Simulation summary

compound; symmetry; functional; remark; result
RbNaLi2Se2; P4mm; DFT-HSE06; doubtful; hole conductivity effective mass (directional harmonic mean) 0.908 m_e
Ag4Al4O3S5; P1; DFT-r2SCAN; -; "hole conductivity effective mass (directional harmonic mean) 1.051 m_e; maximum zone-centre vibrational frequency of the computational cell 854.6 cm^-1; ΔH_mix relative to AgAlO2 (Pna21) and AgAlS2 (Pna21) 24.11 meV/atom"
BiP4Sb3Te4; P1; r²SCAN+D3(BJ); -; hole conductivity effective mass (directional harmonic mean) 0.444 m_e
LiMgSb; P6_3mc; DFT-r2SCAN; -; hole conductivity effective mass (directional harmonic mean) 0.309 m_e
InKMo2O8; P-3m1; DFT-PBEsol; doubtful; hole conductivity effective mass (directional harmonic mean) 2.877 m_e
ordered Al0.75Ga0.25Se2; P1; rVV10; -; "hole conductivity effective mass (directional harmonic mean) 2.006 m_e; Voigt–Reuss–Hill shear modulus 12.04 GPa; Young's modulus E in the Hill approximation 30.71 GPa; maximum zone-centre vibrational frequency of the computational cell 418.7 cm^-1; ΔH_mix relative to GaSe2 (P-1) and AlSe2 (P-1) 1.099 meV/atom; Voigt-Reuss-Hill Poisson ratio ν_VRH 0.276"
S5SeSn3; R3; rev-vdW-DF2; -; hole conductivity effective mass (directional harmonic mean) 1.062 m_e
LuH2Cl; R-3m; rVV10; -; "hole conductivity effective mass (directional harmonic mean) 0.237 m_e; Voigt–Reuss–Hill shear modulus 26.25 GPa; Young's modulus E in the Hill approximation 65.87 GPa; C11 144.2 GPa; C12 40.51 GPa"
CaO6P2; C2/m; DFT-HSE06; doubtful; hole conductivity effective mass (directional harmonic mean) 1.022 m_e
CdNaO2Rb; C2/m; AM05; doubtful; hole conductivity effective mass (directional harmonic mean) 2.490 m_e
AsS3Sc; R3c; TASK; -; hole conductivity effective mass (directional harmonic mean) 1.268 m_e
GaAsS4; I-4; DFT-r2SCAN; doubtful; hole conductivity effective mass (directional harmonic mean) 0.996 m_e
InNbRbTe4Tl; I222; DFT-PBEsol; -; "hole conductivity effective mass (directional harmonic mean) 0.417 m_e; Voigt–Reuss–Hill shear modulus 5.38 GPa; Young's modulus E in the Hill approximation 14.63 GPa; Voigt-Reuss-Hill Poisson ratio ν_VRH 0.360; isotropic aggregate VP 2.044 km/s"
KGeSb; P63mc; PBEsol+D3; -; hole conductivity effective mass (directional harmonic mean) 0.238 m_e
MnRhSiTi; F-43m; DFT-r2SCAN; -; hole conductivity effective mass (directional harmonic mean) 0.399 m_e
MgGa2Se4; I-4; vdW-DF3-opt2; -; hole conductivity effective mass (directional harmonic mean) 0.368 m_e
Al2N4SnZn; I-4; TM; -; hole conductivity effective mass (directional harmonic mean) 0.545 m_e
BaSrZnO2Br2; Cm; optB86b-vdW; -; hole conductivity effective mass (directional harmonic mean) 2.201 m_e
Br3ClNa2Pd; Amm2; BLYP; doubtful; hole conductivity effective mass (directional harmonic mean) 2.644 m_e
InS2Y; R-3m; WC; -; hole conductivity effective mass (directional harmonic mean) 0.294 m_e
BGaS4Sr; P4/nbm; r²SCAN+D3(BJ)-ATM+SOC; -; hole conductivity effective mass (directional harmonic mean) 0.763 m_e
O8SiSn2Zr; Cmm2; DFT (LDA); -; hole conductivity effective mass (directional harmonic mean) 1.698 m_e
Al4AsNP2; Cm; DFT-r2SCAN; doubtful; hole conductivity effective mass (directional harmonic mean) 0.486 m_e
CaKSb; P4/nmm; DFT-PBEsol; -; "hole conductivity effective mass (directional harmonic mean) 2.313 m_e; Voigt–Reuss–Hill shear modulus 9.96 GPa; Young's modulus E in the Hill approximation 25.67 GPa; C11 39.77 GPa; C12 4.49 GPa"
Ag2SiTe4Zn; I-42m; DFT-r2SCAN; -; "hole conductivity effective mass (directional harmonic mean) 0.187 m_e; maximum zone-centre vibrational frequency of the computational cell 343.5 cm^-1"
Cs2Sb2SeTe3; P1; MS0; doubtful; hole conductivity effective mass (directional harmonic mean) 1.978 m_e
CoIr3Sb4Te4; R3; vdW-DF3-opt1; -; "hole conductivity effective mass (directional harmonic mean) 0.279 m_e; ΔH_mix relative to IrSbTe (P213) and CoSbTe (P213) 6.600 meV/atom"
Ca2CdH6; Fm-3m; TM; -; hole conductivity effective mass (directional harmonic mean) 0.229 m_e
CaO6PbSnSr; Pc; DFT-HSE06; doubtful; hole conductivity effective mass (directional harmonic mean) 1.091 m_e
Li2TlRhO4; P2/m; DFT-PBEsol; -; "hole conductivity effective mass (directional harmonic mean) 0.992 m_e; Voigt–Reuss–Hill shear modulus 35.05 GPa; Young's modulus E in the Hill approximation 93.50 GPa; Voigt-Reuss-Hill Poisson ratio ν_VRH 0.334; isotropic aggregate VP 4.337 km/s"
NaCu2PSeS3; Cm; DFT-PBEsol; doubtful; hole conductivity effective mass (directional harmonic mean) 0.684 m_e
HfLaNbO6; P-31c; r²SCAN-L; -; hole conductivity effective mass (directional harmonic mean) 2.110 m_e